First-principles data

GaN3 (C2/c) / r2SCAN with independent particles and HSE06's gap / spread of the onset of absorption between polarisations 0.34 eV / electronic permittivity by independent particles 5.20 / limiting solar efficiency of a film 500 nm thick 4.9 % / absorption coefficient at 589 nm 0.00 per μm
GeAsH (P3m1) / r2SCAN+rVV10 with independent particles and HSE06's gap / spread of the onset of absorption between polarisations 0.22 eV / electronic permittivity by independent particles 7.43 / limiting solar efficiency of a film 500 nm thick 10.6 % / absorption coefficient at 589 nm 0.00 per μm
bismuth chromite (BiCrO₃) (C2/c), gap: HSE06, wavelength: 193, thickness: 500 / r2SCAN+U with independent particles and HSE06's gap / spread of the onset of absorption between polarisations 0.17 eV / absorption coefficient at 193 nm 105.75 per μm / limiting solar efficiency of a film 500 nm thick 1.3 % / electronic permittivity by independent particles 6.05 / Abbe number 18.8
Li₂MgSiTe₄ (I4̄), gap: HSE06, wavelength: 248, thickness: 500 / r2SCAN with independent particles and HSE06's gap / spread of the onset of absorption between polarisations 0.09 eV / absorption coefficient at 248 nm 79.74 per μm / limiting solar efficiency of a film 500 nm thick 6.0 % / electronic permittivity by independent particles 5.63
LiBO2 (R-3m), gap: HSE06, wavelength: 589, thickness: 500 / r2SCAN with independent particles and HSE06's gap / spread of the onset of absorption between polarisations 0.87 eV / absorption coefficient at 589 nm 0.00 per μm / limiting solar efficiency of a film 500 nm thick 0.0 % / electronic permittivity by independent particles 2.50 / Abbe number 64.0
FeVO₃ (R3c) / r2SCAN+U with independent particles and r2SCAN+U's gap / spread of the onset of absorption between polarisations 0.00 eV / electronic permittivity by independent particles 6.91 / absorption coefficient at 589 nm 4.88 per μm / limiting solar efficiency of a film 30 nm thick 10.6 %
CaSi₂Se₂ (P3̄m1) / r2SCAN with independent particles and HSE06's gap / spread of the onset of absorption between polarisations 1.24 eV / electronic permittivity by independent particles 7.26 / limiting solar efficiency of a film 500 nm thick 26.8 % / absorption coefficient at 589 nm 3.43 per μm
distrontium cuprate (Sr₂CuO₃) (Immm) / r2SCAN+U with independent particles and r2SCAN+U's gap / spread of the onset of absorption between polarisations 1.12 eV / electronic permittivity by independent particles 5.19 / absorption coefficient at 589 nm 21.61 per μm
NaYVWO6 (P21), gap: own, wavelength: 589, thickness: 30 / r2SCAN+U with independent particles and r2SCAN+U's gap / spread of the onset of absorption between polarisations 0.10 eV / absorption coefficient at 589 nm 28.14 per μm / limiting solar efficiency of a film 30 nm thick 14.3 % / electronic permittivity by independent particles 7.24
SnNb2O6 (C2/c) / r2SCAN with independent particles and HSE06's gap / spread of the onset of absorption between polarisations 0.22 eV / electronic permittivity by independent particles 6.00 / limiting solar efficiency of a film 500 nm thick 9.6 % / absorption coefficient at 589 nm 0.00 per μm
RbKTe₂ (Pbam) / r2SCAN+rVV10 with independent particles and HSE06's gap / spread of the onset of absorption between polarisations 1.42 eV / electronic permittivity by independent particles 5.64 / limiting solar efficiency of a film 500 nm thick 17.3 % / absorption coefficient at 589 nm 9.68 per μm
Mn₂PtO₆ (P3̄1m), gap: own, wavelength: 589, thickness: 500 / r2SCAN+U with independent particles and r2SCAN+U's gap / spread of the onset of absorption between polarisations 0.06 eV / absorption coefficient at 589 nm 15.68 per μm / limiting solar efficiency of a film 500 nm thick 26.4 % / electronic permittivity by independent particles 10.26
chromium vanadate (CrVO₄) (Pnc2) / r2SCAN+U with independent particles and r2SCAN+U's gap / spread of the onset of absorption between polarisations 0.13 eV / electronic permittivity by independent particles 9.04 / absorption coefficient at 589 nm 18.12 per μm / limiting solar efficiency of a film 50 nm thick 14.0 %
Cs2LiTaO4 (Pca21), gap: HSE06, wavelength: 470, thickness: 500 / r2SCAN with independent particles and HSE06's gap / spread of the onset of absorption between polarisations 0.02 eV / absorption coefficient at 470 nm 0.00 per μm / limiting solar efficiency of a film 500 nm thick 0.0 % / electronic permittivity by independent particles 3.13 / Abbe number 45.2
silicon sesquioxide (Si₂O₃) (R3̄c), gap: HSE06, wavelength: 589, thickness: 500 / r2SCAN with independent particles and HSE06's gap / spread of the onset of absorption between polarisations 0.33 eV / absorption coefficient at 589 nm 0.00 per μm / limiting solar efficiency of a film 500 nm thick 0.0 % / electronic permittivity by independent particles 2.60 / Abbe number 42.5
beta-silicon carbide, gap: HSE06, wavelength: 589, thickness: 500 / r2SCAN with independent particles and HSE06's gap / spread of the onset of absorption between polarisations 0.00 eV / absorption coefficient at 589 nm 0.00 per μm / limiting solar efficiency of a film 500 nm thick 0.0 % / electronic permittivity by independent particles 6.11 [expt.: electronic permittivity 6.38 (3C, infrared transmission)]